When a Ta_W center in tungsten diarsenide [C2/m] (dopant: Ta, 16.7%) is calculated with optB88-vdW, the density of states within about 0.4 eV of the Fermi level is 0.434 states/eV per atom. When Ge substituting for Sn in HgSnAs2 [I-42d] (1 in 8) is calculated with BEEF-vdW (remark: doubtful: it includes the strain energy of another functional's geometry), the substitution energy is 0.23 eV. We ran rMS-RPBEl on Hg5S2Te3(100) [I-4m2] (film 6.7 angstroms in thickness) (remark: doubtful: the cell's symmetry or starting geometry may have kept it from a lower structure) and found that its electron affinity is 4.45 eV. When a neutral V_Te center (next to 2 Cd and 2 Hg) in Cd2HgSeTe2 [Cm] (36 atoms per supercell, pure elements as reference) is calculated with PET-OMAD-S (machine-learned potential), the formation energy is 1.67 eV. We ran HSE06 on Cs2Al2P2S [C2/m] and found that its calculated widest gap near the Fermi level is 2.596 eV and its calculated gap between filled and empty levels is 2.596 eV. We ran HSEsol on TaTiNb22 [C2/m] (remark: doubtful: it includes the strain energy of another functional's geometry) and found that its energy of mixing from TiNb11 and TaNb11 in the Cmmm structure is -0.785 meV/atom. When InBiTe2(11-20) [R3m] (film 13.1 angstroms in thickness) is calculated with HSE06, the surface energy is 0.23 J/m². We ran HSE06 on Ti2VO6(010) [Pnnm] (film 9.9 angstroms in thickness) and found that its mean distance to the nearest neighbour is 1.790 Å, its distance between the film's outermost nuclei is 9.163 Å and its shortest distance between two atoms is 1.642 Å.